Computed values

Compound; Case; Functional; Remark; ΔE_elec of reaction [eV]; Gibbs free energy of reaction at 200 °C and 1 bar partial pressure of each gas [eV]; Gibbs free energy of reaction at 300 °C and 1 bar partial pressure of each gas [eV]; Gibbs free energy of reaction at 400 °C and 1 bar partial pressure of each gas [eV]
the reaction 1/2 [RhCl(CO)2]2(g) + 1/2 SiH4(g) → Rh(s) + 1/2 SiCl2(g) + 2 CO(g) + H2(g); -; rev-vdW-DF2; this method missed its lab check, putting depositions too far uphill; 1.50; -0.31; -0.65; -0.99
reaction MoCp(CO)2(NO)(g) → Mo(s) + 1/2 C2H4(g) + C2H2(g) + HCN(g) + 3 CO(g); -; RPBE//rev-vdW-DF2; this method missed its lab check, putting depositions too far uphill; 4.61; 0.90; 0.20; -0.49
reaction Ru(chd)(CO)3(g) + 3/2 O2(g) → Ru(s) + C6H6(g) + 3 CO2(g) + H2(g); chd: 1,3-cyclohexadiene; r2SCAN+rVV10//rev-vdW-DF2; this method missed its lab check, putting depositions too far uphill; -6.80; -8.30; -8.58; -8.85
the reaction IrCp(CO)2(g) + 5/4 NH3(g) → Ir(s) + 3/4 CpH(g) + 5/4 HCN(g) + 2 CO(g) + 3/2 H2(g); -; rev-vdW-DF2; this method missed its lab check, putting depositions too far uphill; 3.68; 1.00; 0.55; 0.09